Computed values

| Compound | Space group | Method | Remark | Formation energy [eV/atom] |
|---|---|---|---|---|
| InSbSTe₂ | No. 6 | r²SCAN | doubtful: it includes the strain energy of another functional's geometry | -0.3 |
| SnGa₂O₄ (tin gallium oxide) | No. 40 | SevenNet-l3i5 (machine-learned potential) | - | -1.7 |